Computed values

Task: estimate the RPBE result for missing O atom near the interface of amorphous SiO$_{2}$ with amorphous InGaZnO$_{4}$, atomistic model 2 (1.3 Å into the amorphous InGaZnO4 from interface 2, total charge 0, reaction: the O vacancy + H2 → 2 H on its cations) (remark: one path at one site in one model; an end point may not be fully relaxed; more than one step, with one saddle converged; not checked against measurements).
Answer: reverse barrier 1.21 eV

Task: estimate the r²SCAN result for an O vacancy near the interface of amorphous Al$_{2}$O$_{3}$ on the (001) surface of bixbyite In$_{2}$O$_{3}$ (1.2 Å into the amorphous Al2O3 from interface 1, total charge +2, reaction: H in the O vacancy + H on a nearby anion → the vacancy + H2) (remark: one path at one site in one model; not checked against measurements).
Answer: reverse barrier 0.40 eV

Q: What does HISS give for a Si dangling bond back-bonded to three Si atoms near the Al$_{2}$O$_{3}$/Si(001) interface (0.9 Å into the Si from interface 1, the upper (001) face of Si against Al2O3, total charge 0, reaction: Si• + H2O → Si-OH + H) (remark: one path at one site in one model; the bonds that change differ from those named; the released atom ends up bonded, not free; not checked against measurements)?
A: The reverse barrier is 2.15 eV.

Task: estimate the HISS result for a Si dangling bond (backed by two Si and one O) near the interface of HfO2/SiO2 on Si(001) (0.6 Å into the Si from interface 1, the upper (001) face of Si against SiO2, total charge 0, reaction: Si-H + HCl → Si-Cl + H2) (remark: one path at one site in one model; the products have a lower arrangement; not checked against measurements).
Answer: reverse barrier 1.94 eV and reaction energy (final less initial state) 0.74 eV

Q: What does ωB97M-V//r2SCAN+rVV10 give for the ligand transfer F* + Sn(acac)2 → acac* + SnF(acac), which hands acac to a top Al atom (originally bonded to 5 F) on α-AlF$_{3}$(01-12) at its fivefold-coordinated site (1.92 nm^2 surface supercell) (remark: r2SCAN+rVV10 missed its lab check on barriers; a higher saddle may lie on the way; a lower path may exist; the saddle covers only a later part of the step; the saddle covers only part of the step; the saddle may be that of another motion)?
A: The reverse barrier (from the adsorbed products) is 0.70 eV.

Task: estimate the HSE06-D3(BJ)//r2SCAN+rVV10 result for the ligand transfer O* + BF3 → O-BF2* + F*, which hands F to a top Hf atom (originally bonded to 6 O) on bare m-HfO$_{2}$(-111) surface (1.31 nm^2 surface supercell) (remark: not checked against measurements; a higher saddle may lie on the way; the saddle covers only a later part of the step; the saddle covers only part of the step).
Answer: reverse barrier 0.03 eV

Q: What does r2SCAN+rVV10 give for O vacancy near the amorphous HfO$_{2}$/amorphous InGaZn$_{4}$O$_{7}$ interface (1.8 Å into the amorphous InGaZn4O7 from interface 1, total charge 0, reaction: the O vacancy + H2 → 2 H on its cations) (remark: one path at one site in one model; more than one step, with one saddle converged; not checked against measurements)?
A: The reverse barrier is 1.12 eV.

Task: estimate the r2SCAN+rVV10 result for the etch step (*Ge)SiF3 + HF(g) → *GeH + SiF4(g) (HF breaking the last Si-Ge back bond; once the site has reacted with 2 F2) on 2×1-reconstructed Si$_{0.5}$Ge$_{0.5}$(100) surface, one F per dimer atom (four-coordinate silicon site, initial bond distances 1.56, 1.59 and 1.59 Å to fluorine and 2.36 Å to germanium, 1.22 nm² cell) (remark: this method missed its lab check on barriers; a higher saddle may lie on the way; one random arrangement of the alloy; other bonds change too; the saddle covers only a later part of the step; the saddle covers only part of the step).
Answer: reverse barrier (from the adsorbed products) 1.88 eV

Task: estimate the r2SCAN+rVV10 result for the etch step (*O)3GeF + HF(g) + H2O(g) → (*O)2GeF2 + *OH + H2O(g) (HF breaking the Ge-O back bond, with H2O as the proton's relay; Ge in place of the reacting Si atom) on α-cristobalite SiO$_{2}$(101) slab terminated by 4.9 single Si–OH groups per nm² of surface (supercell cross-section 1.63 nm²) (remark: this method missed its lab check on barriers; a barrierless path may exist; a higher saddle may lie on the way; a lower path may exist; the saddle covers only a later part of the step; the saddle covers only part of the step).
Answer: reverse barrier (from the adsorbed products) 0.11 eV

Q: What does r²SCAN give for O vacancy near the amorphous Al$_{2}$O$_{3}$/amorphous InGa$_{3}$Zn$_{2}$O$_{8}$ interface (0.8 Å into the amorphous InGa3Zn2O8 from interface 2, total charge +2, reaction: H in the O vacancy + H on a nearby anion → the vacancy + H2) (remark: one path at one site in one model; not checked against measurements)?
A: The reverse barrier is 1.12 eV.

Task: estimate the r2SCAN+rVV10 result for the etch step *AlCl2 + *Cl → AlCl3(g) (the Al is an adatom, and takes Cl from the terrace) on (110) surface of RuAl with 4.0 terrace Cl per nm² (1.00 nm^2 surface supercell) (remark: not checked against measurements; r2SCAN+rVV10's magnetism here may be an artefact).
Answer: reverse barrier (from the adsorbed products) 0.14 eV

Task: estimate the HSE06-D3(BJ)//r2SCAN+rVV10 result for the ligand transfer O* + Hhfac → O-H* + hfac*, which hands hfac to a top Al atom (originally bonded to 3 O) on Al$_{2}$O$_{3}$(0001) (α phase, bare surface) (1.37 nm^2 surface supercell) (remark: not checked against measurements; a barrierless path may exist; a higher saddle may lie on the way; a lower path may exist; the saddle covers only a later part of the step; the saddle covers only part of the step; the saddle may be that of another motion).
Answer: reverse barrier -0.02 eV

Task: estimate the HISS result for a regular Ge-Ge bond near the interface of GeO2 on Ge(001) (1.1 Å into the Ge from interface 1, total charge 0, reaction: Ge-Ge + H2 → Ge-H + H-Ge) (remark: one path at one site in one model; not checked against measurements).
Answer: reverse barrier 1.84 eV

Q: What does HISS give for an N vacancy near the interface of Si3N4 on the polar faces of GaN (3.9 Å into the GaN from interface 1, the Ga face, (0001), of GaN against Si3N4, total charge +2, reaction: H in the N vacancy → the vacancy + H on a nearby anion) (remark: one path at one site in one model; a higher saddle may be missing; the products have a lower arrangement; not checked against measurements)?
A: The reverse barrier is 1.26 eV.

Q: What does RPBE//r2SCAN+rVV10 give for the reaction BH3(g) → BH2* + H* (dissociative adsorption; BH2 goes to the As atom and H to the Si atom) at the two atoms of one dimer (bare Si and bare As) on clean (001) surface of silicon with 2×1 periodicity (periodic surface cell, 2.36 nm²) (remark: r2SCAN+rVV10 missed its lab check on barriers; a barrierless path may exist; a higher saddle may lie on the way; other bonds change too; the saddle may be that of another motion)?
A: The reverse barrier is 0.66 eV.

Q: What does HSE06-D3(BJ)//r2SCAN+rVV10 give for the etch step *GeF2 + HF(g) → *GeF2-F + H (on 1 O) (HF splitting its H-F bond) on fluorinated rutile GeO2(110), with 5.6 terminal F and 5.6 bridging F per nm² (at a site with one Ge that starts bonded to O at 1.84, O at 1.84, O at 1.86, O at 1.86, F at 1.92 and F at 1.92 Å, 1.07 nm² cell) (remark: not checked against measurements; other bonds change too; sensitive to the slab's thickness; the product isn't quite the equation's)?
A: The reverse barrier is 0.47 eV.

Task: estimate the r2SCAN+rVV10 result for a vacant O site near the interface of orthorhombic-phase HfO$_{2}$(100) on amorphous SiO$_{2}$ (0.7 Å into the orthorhombic HfO2 from interface 1, total charge 0, reaction: among the atoms of the O vacancy + H2, a step that breaks O-Si and forms Hf-O and Hf-H) (remark: one path at one site in one model; a more direct path may be much lower; a doubtful saddle; no saddle lies above both ends; not checked against measurements).
Answer: reverse barrier 1.20 eV

Task: estimate the HISS result for a Si dangling bond (backed by two Si and one Ge, a centre of the Pb family) near the interface of SiO2 on Si0.75Ge0.25(001) strained to Si (0.9 Å into the Si0.75Ge0.25 from interface 1, total charge 0, reaction: Si-H + HF → Si-F + H2) (remark: one path at one site in one model; the products have a lower arrangement; not checked against measurements).
Answer: reverse barrier 2.12 eV and reaction energy (final less initial state) -0.37 eV

Task: estimate the r2SCAN+rVV10 result for regular In-O bond near the a-Al$_{2}$O$_{3}$/a-InGaZnO$_{4}$ interface (2.0 Å into the amorphous InGaZnO4 from interface 1, total charge 0, reaction: In-O + NH3 → In-NH2 + H-O) (remark: one path at one site in one model; the bonds that change differ from those named; an end point may not be fully relaxed; more than one step, with one saddle converged; the path dips below its end; not checked against measurements).
Answer: reverse barrier 0.63 eV

Q: What does RPBE//r2SCAN+rVV10 give for the reaction InCH3(g) + H* → InH(CH3)* (insertion in a surface bond) at a surface Ga atom on hydrogen-covered GaN(0001) (θ_H = 0.75 ML, cell area 1.05 nm²) (remark: not checked against measurements; other bonds change too)?
A: The reverse barrier is 1.15 eV.

Q: What does rev-vdW-DF2//r2SCAN+rVV10 give for the reaction BH3(g) → BH2* + H* (dissociative adsorption) at the two atoms of one dimer (bare Ge and bare Ge) on Ge(001)-(2×1):Cl surface, apart from the reacting sites (periodic surface cell, 2.56 nm²) (remark: r2SCAN+rVV10 missed its lab check on barriers; other bonds change too)?
A: The reverse barrier is 0.36 eV.

Task: estimate the HSE06-D3(BJ)//r2SCAN+rVV10 result for the reaction H* + H* → H2(g) (recombinative desorption) at neighbouring atoms of two dimers in one row (Ge-H and Ge-H) on otherwise clean Ge(001)-2×1 in which the first atom's dimer partner is one C atom (periodic surface cell, 2.56 nm²) (remark: r2SCAN+rVV10 missed its lab check on barriers; a spin crossing wasn't calculated; a structure isn't fully relaxed; its electronic state is in doubt).
Answer: reverse barrier (from the adsorbed products) 0.51 eV

Q: What does r²SCAN give for Si dangling bond with mixed Ge/O/Si backbonding near the interface of a HfO$_{2}$/SiO$_{2}$ stack on Si$_{0.75}$Ge$_{0.25}$(001) pseudomorphic to Si (0.6 Å into the Si0.75Ge0.25 from interface 1, the upper (001) face of Si0.75Ge0.25 against SiO2, total charge 0, reaction: Si-H + H2O → Si-OH + H2) (remark: one path at one site in one model; the products have a lower arrangement; not checked against measurements)?
A: The reverse barrier is 1.53 eV and the reaction energy (final less initial state) is 1.83 eV.

Task: estimate the r2SCAN+rVV10 result for the reaction H* + H* → H2(g) (recombinative desorption) at two neighbouring top atoms (C-H and C-H) on hydrogen-terminated 4H-SiC(000-1) surface (periodic surface cell, 0.98 nm²) (remark: this method missed its lab check on barriers; a spin crossing wasn't calculated; its electronic state is in doubt).
Answer: reverse barrier (from the adsorbed products) 0.43 eV

Task: estimate the r2SCAN+rVV10 result for the reaction CH3* + H* → CH4(g) (recombinative desorption) at two neighbouring atoms of a step's edge (Si-CH3 and Si-H) on otherwise H-terminated Si(001)-(2×1) with nonrebonded SB steps (periodic surface cell, 4.73 nm²) (remark: this method missed its lab check on barriers; a spin crossing wasn't calculated; a state with two lone dangling bonds may have a lower, spin-polarized form; its electronic state is in doubt).
Answer: reverse barrier (from the adsorbed products) 1.18 eV

Task: estimate the r2SCAN+rVV10 result for an As_2O≡Ga• centre near the interface of Al$_{2}$O$_{3}$ on Ga-terminated GaAs(001) (0.5 Å into the GaAs from interface 2, the lower cation-terminated (001) face of GaAs against Al2O3, total charge 0, reaction: Ga• + H2O → Ga-OH + H) (remark: one path at one site in one model; the released atom ends up bonded, not free; the products have a lower arrangement; not checked against measurements).
Answer: reverse barrier 0.50 eV

Task: estimate the HSE06-D3(BJ)//r2SCAN+rVV10 result for the etch step *AlF + *N + HF(g) + HF(g) → *AlF-F + *N-H + HF(g) (HF splitting its H-F bond over AlF and N, with a second HF as the proton's relay) on F/H-terminated AlN(10-10) (one F per surface Al, one H per surface N) (supercell cross-section 0.93 nm²) (remark: not checked against measurements; a higher saddle may lie on the way; the saddle covers only a later part of the step; the saddle covers only part of the step).
Answer: reverse barrier (from an intermediate) 0.99 eV

Task: estimate the r²SCAN result for a regular O atom near the interface of amorphous HfO2 on amorphous InGa3Zn2O8 (0.7 Å into the amorphous InGa3Zn2O8 from interface 2, total charge +1, reaction: O-H → H on another O, sought towards the channel's middle) (remark: one path at one site in one model; an end point may not be fully relaxed; the path dips below its end; the products have a lower arrangement; not checked against measurements).
Answer: reverse barrier 0.08 eV and reaction energy (final less initial state) 0.05 eV

Q: What does HISS give for a Si dangling bond (backed by three Si, a centre of the Pb family) near the interface of Si$_{4}$O$_{5}$N$_{2}$/Si(001) interface (0.9 Å into the Si from interface 1, total charge 0, reaction: Si-H + HF → Si-F + H2) (remark: one path at one site in one model; not checked against measurements)?
A: The reverse barrier is 2.12 eV.

Task: estimate the HSE06-D3(BJ)//r2SCAN+rVV10 result for the etch step (*N)2SiF2 + HF(g) + NH3(g) → (*N)SiF3 + *NH + NH3(g) (HF breaking the Si-N back bond, with NH3 as the proton's relay; once the site has reacted with 1 HF; the site also has a dative bond to *NH2) on OH/NH-terminated β-Si$_{3}$N$_{4}$(0001) (6.0 OH/nm², 6.0 NH/nm²) (supercell cross-section 1.50 nm²) (remark: r2SCAN+rVV10 missed its lab check on barriers; a higher saddle may lie on the way; a lower path may exist; the saddle covers only a later part of the step; the saddle covers only part of the step; the surface is metastable, as it has a lower form).
Answer: reverse barrier (from the adsorbed products) 1.37 eV

Q: What does HISS give for O vacancy near the amorphous Al$_{2}$O$_{3}$/amorphous In$_{3}$GaZn$_{2}$O$_{8}$ interface (6.7 Å into the amorphous In3GaZn2O8 from interface 2, total charge +1, reaction: H in the O vacancy → the vacancy + H on a nearby anion) (remark: one path at one site in one model; the products have a lower arrangement; not checked against measurements)?
A: The reverse barrier is 0.32 eV and the reaction energy (final less initial state) is 0.24 eV.

Task: estimate the rev-vdW-DF2//r2SCAN+rVV10 result for the etch step *ZrF4 + HF(g) → *ZrF4-F + H (on 1 O) (HF splitting its H-F bond) on fluorinated monoclinic ZrO2(-111), with 18.0 F per nm² (at a site with one Zr that starts bonded to O at 1.97, O at 1.99, O at 2.24, F at 2.02, F at 2.07, F at 2.16 and F at 2.36 Å, 1.33 nm² cell) (remark: not checked against measurements; the product is barely a minimum; the surface is metastable, as it has a lower form).
Answer: reverse barrier -0.01 eV